DFT results

compound; theory; HSE06 migration barrier of interstitial Cu along the lowest-energy path [eV]
ilmenite-type MgMnO₃; a search for hops corrected in HSE06 (with a learned potential, which alone relaxed some or all structures); 2.371